Computed values

Q: What does PBE0-D3(BJ)//ωB97X-D3(BJ) give for the fragmentation of gaseous ZrCl$_{2}$(NH$_{2}$)$_{2}$ into ZrCl$_{2}$(NH$_{2}$) and NH$_{2}$⁻ upon electron capture (remark: not checked against measurements)?
A: The thermodynamic threshold (T = 0 K) is 3.59 eV.

Q: What does DFT-r2SCAN give for a Ga atom (bonded to 4 O; 3.80 Å from the defect) at interstitial H (charge +1; as a hydroxyl; nearest metals Zn at 2.2 Å, Ga at 2.5 Å, Ga at 2.8 Å, Zn at 2.8 Å and In at 3.0 Å) in amorphous In-Ga-Zn oxide (In:Ga:Zn = 3:1:2) (remark: such values missed their lab check; a learned potential made the glass)?
A: The NQCC C_Q for Ga-71 is 12.2 MHz and the η (EFG) is 0.52.

Task: estimate the r2SCAN-D4/SMD//B3LYP-D4 with no outer waters result for the aqueous complexation reaction [Zn(C$_{2}$H$_{3}$N$_{3}$)(H$_{2}$O)$_{5}$]2+ + C$_{2}$H$_{3}$N$_{3}$ = [Zn(C$_{2}$H$_{3}$N$_{3}$)$_{2}$(H$_{2}$O)$_{4}$]2+ + H$_{2}$O (ligand, in any protonation state: 1,2,4-triazole) (remark: the same calculation in ωB97M-V/SMD missed its lab check; the method's mean absolute error on like measurements is 8.8 log units).
Answer: base-10 logarithm of the binding constant K at 25 °C -1.1

Q: What does PBEsol ΔSCF on r2SCAN+rVV10 geometries give for a Cl atom (in ClMoO2; bonded to Mo; accepting an H bond from O) of the adsorbed product of the step O-H* + MoO2Cl2 → O-MoO2Cl* + HCl on HfO$_{2}$(001) (monoclinic, hydroxylated, bridging OH at 7.6 nm⁻²) (coverage 0.95 per nm²) (remark: its lab check passed, but had no case like this; the product may have lower forms)?
A: The Cl 2p3/2 BE (vs. E$_{vac}$ of the adsorbate-free surface, one-point calibration to experiment) is 203.69 eV.

Task: estimate the r2SCAN-D4//ωB97X-D3(BJ) result for gaseous Mo(NtBu)F2 (name: (tert-butylimido)difluoromolybdenum) (remark: the singlet is spin-contaminated, so the true gap may differ much).
Answer: E$_{el}$(S = 0) − E$_{el}$(S = 1) 0.13 eV

Q: What does r2SCAN+rVV10//rev-vdW-DF2 give for the reaction MoOCl4* → MoCl4* + O* on Mo(110) precovered with 5.3 H per nm² (1.12 nm² cell) (remark: the same calculation in rev-vdW-DF2 missed its lab check on clean surfaces' barriers; an adsorbed state may be short-lived; it may split as it lands; the saddle has no imaginary mode on a rigid slab)?
A: The forward activation barrier from the adsorbed reactant is 0.00 eV.

Q: What does a mean-field microkinetic model on r2SCAN+rVV10//rev-vdW-DF2 (worse than guessing on published processes) give for thermal ALD of Ir on Ir(111) from Ir(CH2CHCHCH2)Cp, then H2O2 (doses: 10 Pa for 2 s then 100 Pa for 10 s, with 5 s purges) (remark: this model missed its lab check; the model has no sink for the precursor's carbon, so any that stays limits growth; self-limited growth)?
A: The net Ir gain per ALD cycle at a substrate temperature of 400 °C is 2.0 atoms/nm².

Q: What does HSE06 (relaxed in HSE06) give for a water interstitial (H2O or 2 OH) in a-InGaZnO$_{4}$ (quench rate 3 K ps⁻¹) (at a site beside a void where it rests at charge 0 as two hydroxyls, with O bonded to In at 2.18 Å, In at 2.31 Å, Zn at 2.38 Å, and O bonded to Zn at 2.05 Å, In at 2.12 Å, In at 2.38 Å, Fermi level at the conduction band minimum, against water vapour) (remark: a learned potential made the glass; not checked against measurements, and a related check on crystals missed; without dispersion; one site in one model)?
A: The E$_{form}$, charge state 0 is -0.39 eV.

Q: What does DFT-r2SCAN give for heavily aluminum-doped InAs (F-43m, 1.1×10²¹ dopant atoms/cm³ on 6.25% of the indium sites) (periodic array of neutral dopants, at the undoped r2SCAN+rVV10 lattice) (remark: not checked against measurements)?
A: The mean linear strain ε$_{lin}$ if the fixed-cell constraint were released is -0.461 %, the relative change in lattice parameter per unit dopant concentration is -4.15 Å^3 and the calculated lattice-strain contribution to the doping-induced band gap change is 0.076 eV.

Task: estimate the DD-PBE0 on r2SCAN geometries result for an interstitial In in p-OSG (SiCOH), CH3/Si = 2/3 (Fermi level at mid-gap) (remark: not checked against measurements; the glass is a bond-switching model).
Answer: thermodynamically stable charge state 1 e

Task: estimate the a collision-limit estimate on ωB97M-V//PBE0-D3(BJ) result for the gas-phase reaction Cu(acac)(PEt3) → Cu(acac) + PEt3 (acac: acetylacetonato) (remark: not checked against measurements).
Answer: log₁₀ of the upper-bound high-pressure-limit rate coefficient in s⁻¹ at 200 °C -1.1, log₁₀ of the upper-bound high-pressure-limit rate coefficient in s⁻¹ at 300 °C 2.3 and log₁₀ of the upper-bound high-pressure-limit rate coefficient in s⁻¹ at 400 °C 4.7

Q: What does ωB97M-V/SMD//B3LYP-D4 with 12 explicit outer waters give for the half-reaction [Pd(OH)$_{3}$(H$_{2}$O)$_{3}$]⁺(aq) + 2 e⁻ → [Pd(OH)$_{3}$(H$_{2}$O)]⁻(aq) + 2 H$_{2}$O (remark: the method's mean absolute error on like measurements is 0.19 V)?
A: The standard electrode potential vs SHE is 1.24 V.

Task: estimate the DFT-r2SCAN result for phosphorus trapped by the aluminum vacancy in CuAl$_{2}$ [I4/mcm] (P next to 2 Cu and 4 Al) (remark: not checked against measurements).
Answer: E$_{b}$ of interstitial P to the vacancy (no ZPE, E$_{b}$ > 0 for attraction) 1.87 eV and ZPE-corrected binding energy of interstitial phosphorus to the vacancy (positive for attraction) 1.88 eV

Task: estimate the rev-vdW-DF2 result for the reaction Ru(cod)* + O* → Ru* + cyclo[CH(O)CH2CH2CHCHCH2CH2CH]* on Ru(0001) (cod: 1,5-cyclooctadiene) (remark: this method puts whole depositions too far uphill).
Answer: ΔE$_{r}$ (each adsorbed species calculated separately) 0.87 eV

Task: estimate the B2GP-PLYP-D3(BJ)//ωB97X-D3(BJ) result for the fragmentation of gaseous Mo(OAc)$_{3}$ into Mo(OAc)$_{2}$ and OAc⁻ upon electron capture (remark: not checked against measurements).
Answer: thermodynamic threshold (T = 0 K) 1.00 eV

Task: estimate the scalar-relativistic r2SCAN result for an isolated system of one neutral chromium atom and one neutral rhodium atom (lowest electronic state found, positive if the Rh end is positive).
Answer: dipole moment with the atoms 0.6 Å apart -2.06 D, dipole moment with the atoms 0.7 Å apart -1.66 D, dipole moment with the atoms 0.8 Å apart -1.58 D, dipole moment with the atoms 0.9 Å apart -1.64 D, dipole moment with the atoms 1 Å apart -2.08 D and dipole moment with the atoms 1.1 Å apart -1.79 D